Calculations on the reaction O-BBr2* + H2O → O-BBr(OH)* + HBr (co-reactant's ligand exchange; following O-H* + BBr3 → O-BBr2* + HBr; the grafted B is bonded to one O of the surface) on (101) surface of α-cristobalite SiO2 with 4.9 Q³ silanols per nm² (in-plane supercell area of 1.63 nm²) with r²SCAN+rVV10 (remark: so low a frequency is only rough) yield a lower bound on the imaginary frequency of the transition state of 163 cm⁻¹.